Simulation summary

According to r²SCAN+rVV10//rev-vdW-DF2, an adlayer of Cp on Al-terminated D023-ZrAl3(110) (in-plane cell area 1.47 nm²) (remark: not checked against measurements) has a mean formation energy per adsorbate (4.8 per nm², against CH4(g) and H2(g)) of 6.37 eV.
At the ωB97M-V/C-PCM//B3LYP-D4 level, the aqueous cleavage of the Si-N bond of Si(NH2)3-N(SiH3)2 (a cluster model of silicon nitride) by OH⁻ with N(CH3)4⁺ (3 further explicit waters, etchant at 1 mol/L, its parts already together, associative path) (remark: this method missed its lab check; no saddle was found, so a constrained structure stands in for it) shows a Gibbs energy of the second transition state relative to the separated reactants (Si-N breaks, 25 °C) of 54.6 kJ/mol.
According to rev-vdW-DF2, a single I atom bound to the Al/Ir-terminated IrAl(110) slab already bearing 7.8 Cl adatoms per nm² (in-plane cell area 1.02 nm²) (remark: the layer rearranges into a higher form than its reference, and a lower one may exist) has a net Bader charge on the adsorbate of -0.10 e, a work function change on adsorption of 0.14 eV and a highest harmonic wavenumber of the adsorbate of 118 cm-1.
According to DFT-r2SCAN, SiC (carborundum) in F-43m, cubic (under [210] uniaxial tensile stress) has a true tensile stress (at 1% tensile strain) of 4.24 GPa, a true tensile stress (at 2.5% tensile strain) of 10.5 GPa, a true tensile stress (at 5% tensile strain) of 20.4 GPa, a true tensile stress (at 7.5% tensile strain) of 29.6 GPa, a true tensile stress (at 10% tensile strain) of 37.7 GPa and a true tensile stress (at 12.5% tensile strain) of 44.6 GPa.
At the TASK on r²SCAN geometries level, Ge-substituted AlAs (F-43m, 3.12% Ge occupancy on the As site, 6.8×10²⁰ cm⁻³) (periodically doped with neutral impurities, r2SCAN cell parameters from before doping, excluding SOC) (remark: not checked against measurements) shows a mean energy of the Ge p level in the valence band (above the valence band edge) of -0.35 eV, a bottom of the Ge p level in the valence band (above the valence band edge) of -0.54 eV, a top of the Ge p level in the valence band (above the valence band edge) of -0.15 eV, a filling of the Ge p level in the valence band of 98 % and a share on Ge of the Ge p level in the valence band of 29 %.
At the r²SCAN+rVV10 on r²SCAN geometries level, a-SiOC with 9% C and no H, with a single Mg interstitial (midgap Fermi level) (remark: not checked against measurements; the glass is a bond-switching model; no lower charge was tried) shows a most stable charge state of 0.00 e.
According to HSE06 ΔSCF on r²SCAN geometries, a pair made of sulfur at a substitutional site and the carbon self-interstitial in cubic diamond (carbon) (charge +2, atom: C with 3 C at 1.52 to 1.54 Å and 1 S at 1.71 Å, 1.7 Å from the defect) (remark: such values missed their lab check; one k-point can split like atoms by about 0.3 eV) has a core-level C 1s binding-energy shift (relative to the perfect crystal) of 2.27 eV.
At the PBEsol ΔSCF on r²SCAN+rVV10 geometries level, a Cl atom (bonded to 2 Ir of the surface) of the adsorbed product of the step MoCl4* → MoCl3* + Cl* (earlier: MoCl5 dissociates at its bond to Cl) on pristine iridium (111) substrate (adsorption density 0.98 nm⁻²) (remark: its lab check passed, but had no case like this; the product may have lower forms) shows a core-level Cl 2p3/2 binding energy (from the Fermi level, calibrated to one measured line) of 198.24 eV.
At the PBEsol on HSE06 geometries level, a pair made of a beryllium atom occupying a gallium lattice site and a beryllium atom occupying a gallium lattice site in β-gallia in C2/m, monoclinic (charge -1, spin 1/2, on the Ga site with 4 O at a mean 1.84 Å and the Ga site with 4 O at a mean 1.84 Å, about Cs symmetry, nucleus: O with 2 Be at 1.81 Å and 1 Ga at 2.12 Å, with the most spin) shows an isotropic ¹⁷O hyperfine coupling a of -34.5 MHz, an axial ¹⁷O hyperfine coupling b (A∥ = a + 2b) of -104 MHz, a quadrupole coupling eQVzz/h of ¹⁷O of -9.14 MHz and a net spin on the atom (in its Voronoi cell) of 0.695 electrons.
According to PBEsol ΔSCF on r²SCAN+rVV10 geometries, a C atom (in C4F6; bonded to 2 F and C, and to Si of the surface) of reacted hexafluorobutadiene (inserted into a surface Ge-Si bond) on Si0.5Ge0.5(100), with OH on each dimer's Si and H on its Ge, on alternate sides of the row (coverage 0.82 per nm²) (remark: its lab check passed, but had no case like this; one random arrangement of the alloy; other products may be lower) has a core-level C 1s binding energy (from the vacuum level of the adsorbate-free surface, calibrated to one measured line) of 293.03 eV.
According to HSE06-D3(BJ)//r²SCAN+rVV10, the etch step (*CH2)SiF(CH3)2 + HF(g) → *CH3 + SiF2(CH3)2(g) (HF breaking the last Si-C back bond) on α-cristobalite SiO2(101) with 4.9 single silanols per nm² (1.63 nm² cell) (remark: not checked against measurements) has an adsorption energy before reaction (negative if bound) of -0.32 eV, a reaction energy (from the separated reactants to the separated products) of -1.00 eV, a reaction energy (from the separated reactants to the adsorbed products, before desorption) of -1.43 eV and a desorption energy of the gaseous product of 0.43 eV.
At the ωB97X-D3(BJ) level, the gas-phase abstraction TiCpCl3 + GeH3 → TiCpCl2 + GeH3Cl shows a Ti-Cl distance (reacting bond in the first reactant) of 2.21 Å, a Ti-Cl Mayer bond order (reacting bond in the first reactant) of 1.14 and a Hirshfeld charge on the Ti in the first reactant of 0.35 e.
According to PBEsol ΔSCF on r²SCAN+rVV10 geometries, a Si atom (in SiH3; bonded to 3 H, and to N of the surface) of the adsorbed product of the step SiH3(NSi2H6) → SiH3* + NSi2H6* on bare, unpassivated (100) TiN (adsorption density 0.86 nm⁻²) (remark: not checked against measurements; the program warned about the relaxation's electronic state; the product may have lower forms) has a core-level Si 2p3/2 binding-energy shift (relative to Si bonded to 3 H and N in gaseous SiH3(NSi2H6), after adding the adsorbate-free surface's work function) of -2.62 eV.
According to optB86b-vdW on r²SCAN geometries, dissolved Rh in TaN in P-62m (rich limits set by the pure elements or spontaneous vacancies, ignoring other compounds) (remark: the same calculation in r2SCAN missed its lab check; may not be converged with the cell's size; this route is in doubt) has an equilibrium activation energy of diffusion by Ta vacancies, from its most stable site (Ta-rich) of 6.36 eV and an equilibrium activation energy of diffusion by Ta vacancies, from its most stable site (N-rich) of 3.68 eV.
At the rev-vdW-DF2 level, the elementary step RuCl2(CO)3* → RuCl2(CO)2* + CO* over Ru(0001) in the presence of 3.9 preadsorbed C2H5 species per nm² (in-plane cell area 1.02 nm²) (remark: this method missed its lab check on clean surfaces' barriers) shows an activation barrier from the adsorbed reactant of 0.46 eV, an energy of the transition state relative to the gas-phase reactant of -3.82 eV and an energy of the transition state less that on the clean surface, both relative to the gas of 0.82 eV.
At the HSE06 on r²SCAN geometries level, an O atom (bonded to 1 In and 2 Ga at 1.85 to 2.27 Å) in amorphous indium-gallium oxide (1:2 In:Ga) (no defects, quench #6) (remark: such values missed their lab check; a learned potential made the glass) shows a quadrupole coupling C_Q of ¹⁷O of 5.34 MHz.
According to r²SCAN+rVV10, the etch step (*Si)SiCl3 + *Si-Cl → *Si-*Si + SiCl4(g), where the two that stay were already bonded before the step (SiCl4 leaving, with a neighbour's Cl; once the site has reacted with 2 Cl2; Ge in place of one of the site's Si neighbours) on dimer-reconstructed Si(100)-(2×1) surface with each dimer atom capped by one Cl (surface area of 1.18 nm² per cell) (remark: includes the strain of a crowded layer; other bonds change too) has a zero-point correction to the activation barrier (from an intermediate) of -0.03 eV.
At the DFT-PBEsol level, C diffusion along the Σ3 (111)[1-10] symmetric tilt grain boundary in bcc W (remark: the same calculation in r2SCAN missed its lab check) shows an energy of the substitutional C above the most stable state of C there of 1.92 eV and an energy of the interstitial C above the most stable state of C there of 0.00 eV.
At the one-shot HSE06 on r²SCAN+rVV10 orbitals and geometries level, a vacuum-separated HfO2 (001) slab containing 6 cation planes and constructed from the non-centrosymmetric orthorhombic structure (space group Pca2_1) (polar c axis, 2 HCl adsorbed on each surface per 26 Å² cell, surfaces labeled by the as-cut polarization) (remark: not checked against measurements; the film left that phase as it relaxed, and what it became depends on the search) shows an excess energy per surface area (mean of both faces, relative to the crystal and free HCl at 0 K) of -0.026 J/m².
According to HSE06 + transition-state theory with a kT/h prefactor, a Ge dangling bond (backed by two Ge and one O) near the interface of SiO2 on Ge(001) (0.6 Å into the Ge from interface 1, total charge 0, reaction: Ge• + HCl → Ge-Cl + H) (remark: one path at one site in one model; a route with other bond changes is lower; the released atom ends up bonded, not free; an end point may not be fully relaxed; may include a change elsewhere in the stack; more than one step, with one saddle converged; not checked against measurements) has a log10 of the zero-point-corrected reverse rate per second (at 125 °C) of 5.2 and a log10 of the zero-point-corrected reverse rate per second (at 400 °C) of 8.6.
At the DD-PBE0 on HSE06 geometries level, a pair made of a magnesium atom occupying a boron lattice site and interstitial hydrogen in zinc blende boron nitride (charge +1, spin 1/2, about Cs symmetry, nucleus: N with 3 B at 1.52 Å and 1 Mg at 1.86 Å, with the most spin) (remark: probably depends on the cell's size) shows an isotropic ¹⁴N hyperfine coupling a of 14.0 MHz, an axial ¹⁴N hyperfine coupling b (A∥ = a + 2b) of 18.1 MHz and a net spin on the atom (in its Voronoi cell) of 0.314 electrons.
According to LDA on PBEsol geometries, antisite mixing between the sublattices of CoAl (cobalt monoaluminide) in Pm-3m, cubic (chemical long-range order 0.51 (1 ordered, 0 random), spin-polarized from a ferromagnetic start) (remark: a cell changed shape, which a film might not allow) has a mean size of an atom's magnetic moment of 0.23 μB and a largest size of an atom's magnetic moment of 1.50 μB.
According to DFT-r2SCAN, an In atom (with a share of the trapped electrons; neighbours O at 2.13, 2.14, 2.19 and 2.24 Å; nearest metal In at 2.78 Å; 2.05 Å from the defect) at an O vacancy (charge 0; the missing O was bonded to 3 In and 1 Ga; nearest metals In at 1.9 Å, In at 2.1 Å, In at 2.3 Å, Ga at 2.9 Å and Zn at 3.3 Å) in amorphous oxide with a metal composition of In:Ga:Zn = 3:1:2 (remark: such values missed their lab check, which had only other elements; a learned potential made the glass) has a quadrupole coupling C_Q of ¹¹⁵In of -160 MHz and a field-gradient asymmetry η of 0.53.
According to DFT-HSE06, a near-interface Ga vacancy, SiO2 on (1-100) GaN (in GaN, 1.5 Å from interface 2, bonded to 4 N atoms) (remark: one site in one model; this method missed its lab check) has a transition level above valence band of amorphous SiO2 (-1/-2) of 3.02 eV and a transition level below conduction band of amorphous SiO2 (-1/-2) of 4.45 eV.